Calculations on *HCOOH → *HCOO + *H on CO*-precovered Mo(110), 7.1 CO* nm⁻² (lateral cell area: 1.12 nm²) with r2SCAN+rVV10//rev-vdW-DF2 (remark: not checked against measurements) yield a reaction energy (each species adsorbed separately) of -0.89 eV.
Calculations on an O–Sc defect pair (O_N–Sc_Al) in wurtzite AlN (charge -1, Cs symmetry, atom: the defect's O, with 3 Al and 1 Sc as neighbours) with DFT-r2SCAN yield a single-atom (Einstein) wavenumber (stiffest axis, with all other atoms held) of 720 cm-1, a single-atom (Einstein) wavenumber (middle axis, with all other atoms held) of 553 cm-1 and a single-atom (Einstein) wavenumber (softest axis, with all other atoms held) of 461 cm-1.
Calculations on a F–Ti defect pair (F_O–Ti_Hf) in monoclinic HfO2 (charge 0, spin 1/2, on the O site with 3 Hf at a mean 2.08 Å, about C1 symmetry, nucleus: Hf with 7 O at 2.06 to 2.26 Å, 3.33 Å from the atom with the most spin) with DD-PBE0 on HSE06 geometries yield a net spin on the atom (in its Voronoi cell) of 0.001 electrons.
Calculations on the band of the torsion of OH bonded to Si (one mode per cell) at the reacting site before the step Hf-O-H* + InMe3 → Hf-O-InMe2* + CH4 (earlier: HfCl4 binds at O-H and loses Cl as HCl, then H2O replaces the grafted group's Cl with OH, releasing HCl (three times)) on hydroxylated α-cristobalite SiO2(101) (single silanols, 4.9 OH/nm²) (A_cell = 1.6 nm²) with rev-vdW-DF2 (remark: not checked against measurements) yield an infrared intensity (per cell, field normal to the surface) of 25 km/mol.